Compound & Case & Method & Remark & Arrhenius activation energy of the reaction from the adsorbed state (250 °C) [eV] & Log10 of the rate constant of the reaction from the adsorbed state in s⁻¹ (250 °C) & Log10 of the reverse rate constant in s⁻¹ (250 °C) & Log10 of the reaction probability per collision (250 °C) \\
\hline
methylated a-SiO$_{2}$ representing SiOCH, with surface densities of 2.8 nm⁻² for Si-CH$_{3}$ and 1.4 nm⁻² for OH & reaction O-H* + SiH3(NSi2H6) → O-SiH3* + disilazane, 1.45 nm² supercell, gas pressure 10 Pa & transition-state theory on optB88-vdW//r²SCAN+rVV10 & r2SCAN+rVV10 missed its lab check on sticking probabilities; one patch of a glass that a learned potential made; the slab may have a lower form & 0.91 & 2.5 & -1.2 & -7.9 \\